{"compound": "gaseous CoF2Cl", "system": "name: chlorodifluorocobalt", "method": "binary-encounter-Bethe (BEB) theory on Hartree-Fock orbitals with an ωB97M-V threshold", "remark": "not checked against measurements", "total electron-impact ionization cross section at 15 eV [Å²]": 0.249}